{"formula": "a-Ta0.5Sr0.27Hf0.18Si0.05O1.98", "xc": "r2SCAN", "remark": "a learned potential made the glass", "static dielectric constant": 15.5}
{"formula": "a-Si0.64Ta0.36OxNy (N/(N+O) = 0.34)", "xc": "a learned potential", "mass per unit volume [g cm⁻³]": 4.579, "number of atoms per unit volume [atoms/nm³]": 70.72, "average cation CN": 4.399}